First-principles data

According to r2SCAN meta-GGA, L10 TaIr (+1% uniaxial strain along [100]) (remark: without LO-TO splitting) has a top zone-centre optical mode of 175 1/cm. According to PET-MAD-S 1.6 (machine-learned potential), Zr2Ti3VC6 [P4/mmm, #123] (remark: without LO-TO splitting) has a top zone-centre optical mode of 721 1/cm.